Calculated properties

Calculations on an extra Ru atom in amorphous Nb2O5 (charge +3, Fermi level at mid-gap, mean over cells' lowest sites) with DD-PBE0 on r2SCAN geometries (remark: not checked against measurements; a learned potential made the glass; the glass settled further in some cells) yield a solution energy (against a free Ru atom) of -6.46 eV.
Calculations on borosilicate glass with four B for every 15 Si, containing one interstitial Cu atom (charge +1, Fermi level at mid-gap, mean over cells' lowest sites) with DD-PBE0 on r2SCAN geometries (remark: not checked against measurements; the glass is a bond-switching model) yield a solution energy (against a free Cu atom) of -2.11 eV.
Calculations on one Kr atom in HfSiO₄ glass (at one cell's lowest site, centred 2.77 Å from the nearest atom of the undisturbed glass, closest contact Kr to O 2.85 Å) with rev-vdW-DF2 on r2SCAN+rVV10 geometries (remark: not checked against measurements; a learned potential made the glass) yield a solution energy (from the free gas, negative if bound) of 0.31 eV.
Calculations on interstitial Ru in amorphous HfO₂ (charge +2, Fermi level at mid-gap, mean over cells' lowest sites) with HSE06 on r2SCAN geometries (remark: not checked against measurements; a learned potential made the glass) yield a solution energy (against a free Ru atom) of -3.37 eV.
With r2SCAN+rVV10, we obtain for one CH4 molecule in organosilicate glass (SiCOH) with one methyl group to three Si (modelled as Si30C10O55H30) (at one cell's lowest site, centred 3.07 Å from the nearest atom of the undisturbed glass, closest contact H to H 2.87 Å) (remark: not checked against measurements; the glass is a bond-switching model) a solution energy (from the free gas, negative if bound) of -0.32 eV and a zero-point correction to the solution energy of 0.03 eV.
With DFT-r2SCAN, we obtain for Ag on N's site in Ta2N in P-31m (the lowest of the inequivalent sites) (remark: not checked against measurements) a solution energy (against bulk Ag and N2) of 9.63 eV.
Calculations on interstitial K in amorphous SrTiO₃ (charge +1, Fermi level at mid-gap, mean over cells' lowest sites) with DD-PBE0 on r2SCAN geometries (remark: not checked against measurements; a learned potential made the glass) yield a solution energy (against a free K atom) of -2.45 eV.
With optB86b-vdW on r2SCAN geometries, we obtain for the point defect Agᵢ in titanium carbide (TiC) in Fm3̄m (remark: not checked against measurements; it pushes an atom of C off its site) a solution energy (against bulk Ag) of 7.65 eV.
With optB86b-vdW on r2SCAN geometries, we obtain for Fe on Cu's site in CuAl2 in I4/mcm (remark: not checked against measurements) a solution energy (against bulk Fe and bulk Cu) of -0.25 eV.
With DFT-r2SCAN, we obtain for H at a vacancy trap on the Nb sublattice of NbAl₃ intermetallic in I4/mmm (H next to 4 Al, including the vacancy's formation, H taken from H2 gas, removed Nb referred to the pure element) (remark: not checked against measurements) a solution energy (without zero-point energy) of 3.08 eV and a solution energy (with zero-point energy) of 3.08 eV.
Calculations on the B–vacancy complex in Co in P6₃/mmc (ferromagnetic, B next to 12 Co, including the vacancy's formation, B taken from α-rhombohedral B) with r2SCAN on rescaled RPBE geometries (remark: not checked against measurements; this functional tends to overestimate metals' moments) yield a solution energy (without zero-point energy) of 0.94 eV.
Calculations on one Na atom inserted into a silicon-rich a-SiN:H network containing 13% hydrogen (charge +1, Fermi level at mid-gap, mean over cells' lowest sites) with r2SCAN+rVV10 on r2SCAN geometries (remark: not checked against measurements; the glass is a bond-switching model) yield a solution energy (against bulk Na) of -0.93 eV and a solution energy (against a free Na atom) of -2.06 eV.
With DFT-r2SCAN, we obtain for Cu on Ti's site in TiB2 in P6/mmm (remark: not checked against measurements; may not be converged with the cell's size) a solution energy (against bulk Cu and bulk Ti) of 5.15 eV.
Calculations on the point defect Co_Al in TiAl₃ intermetallic in I4/mmm (the lowest of the inequivalent sites, rich limits set by the pure elements or spontaneous vacancies, ignoring other compounds) with PBEsol on r2SCAN geometries (remark: not checked against measurements) yield a solution energy (Ti-rich, Co from bulk Co) of 0.35 eV and a solution energy (Al-rich, Co from bulk Co) of 0.89 eV.
With r2SCAN+rVV10 on r2SCAN geometries, we obtain for interstitial Al in amorphous Ga₂O₃ (charge +3, Fermi level at mid-gap, mean over cells' lowest sites) (remark: not checked against measurements; a learned potential made the glass) a solution energy (against bulk Al) of -6.38 eV and a solution energy (against a free Al atom) of -10.12 eV.
With RPBE on r2SCAN geometries, we obtain for the point defect Mnᵢ in titanium nitride (TiN) in Fm3̄m (remark: not checked against measurements) a solution energy (against bulk Mn) of 6.48 eV.